DFT results

r²SCAN run on Ge1 Rh1 Ru1 V1 (space group I4̄m2) finished: V 3d PDOS per atom integrated over occupied states = 3.8, DOS-weighted average of E − E_F over occupied V 3d states = -2.49 eV, Ru 4d PDOS per atom integrated over occupied states = 7.5, DOS-weighted average of E − E_F over occupied Ru 4d states = -2.82 eV, Rh 4d PDOS per atom integrated over occupied states = 8.3, DOS-weighted average of E − E_F over occupied Rh 4d states = -3.34 eV
r²SCAN run on Ge1 Pd2 Pt1 (space group Fmmm) finished: reflectance (λ = 450 nm) = 56 %, reflectance (λ = 550 nm) = 61 %, reflectance (λ = 633 nm) = 61 %, reflectance (λ = 650 nm) = 61 %
r²SCAN run on Fe1 La2 N1 Zn1 (space group P4/mmm) finished: reflectance (λ = 450 nm) = 54 %, reflectance (λ = 550 nm) = 51 %, reflectance (λ = 633 nm) = 54 %, reflectance (λ = 650 nm) = 57 %
r²SCAN+rVV10 run on Br6 Rb1 U1 (space group R3̄) finished: Rb 4p PDOS per atom integrated over occupied states = 6.0, normalized first moment of the occupied Rb 4p projected density of states about the VBM = -9.80 eV, U 6d PDOS per atom integrated over occupied states = 2.5, U 5f PDOS per atom integrated over occupied states = 2.8, normalized first moment of the occupied U 5f projected density of states about the VBM = -0.88 eV, Br 4p PDOS per atom integrated over occupied states = 5.2
r²SCAN run on Ni2 Rh5 Ru1 (space group I4/mmm) finished: reflectance (λ = 450 nm) = 73 %, reflectance (λ = 550 nm) = 76 %, reflectance (λ = 633 nm) = 77 %, reflectance (λ = 650 nm) = 78 %
r²SCAN run on Al1 Ga3 Ni4 Y2 (space group P4̄m2) finished: Ga 4p PDOS per atom integrated over occupied states = 2.5, DOS-weighted average of E − E_F over occupied Ga 4p states = -2.88 eV, Al 3p PDOS per atom integrated over occupied states = 2.3, DOS-weighted average of E − E_F over occupied Al 3p states = -3.30 eV
r²SCAN run on Ba2 Cu1 Ni1 P2 (space group P6̄m2) finished: unscreened intraband plasma energy = 3.09 eV, smallest eigenvalue of the unscreened plasma frequency tensor = 0.35 eV, energy of the lowest plasmon mode = 11.68 eV, solar energy absorption of an opaque layer = 59 %, visible transmittance T_vis at a film thickness of 10 nm = 48 %, width of the photon-energy range with hyperbolic dispersion = 0.34 eV
r²SCAN run on Pb4MgTi2WO12 (space group I4/mmm) finished: mean atoms-in-molecules (AIM) charge on Pb = 1.46 e, mean atoms-in-molecules (AIM) charge on Mg = 1.77 e, mean atoms-in-molecules (AIM) charge on Ti = 2.33 e, mean atoms-in-molecules (AIM) charge on W = 3.12 e, mean atoms-in-molecules (AIM) charge on O = -1.28 e